DFT results

Calculations on the reaction Si-N + HBr → Si-Br + H-N of one molecule with one Si-N bond in amorphous Si4O5N2 (at one 1.75 Å bond picked for a low product, with the attacked Si bonded to 2 O and 2 N, and the leaving N to 3 Si at angles of 88° and 137° to the bond) with PBE0-D3(BJ) on r²SCAN+rVV10 geometries (remark: the same calculation in r2SCAN+rVV10 missed its lab check on reaction energies; a learned potential made the glass) yield an E(product) − E(empty glass) − E(free molecule) of -1.60 eV.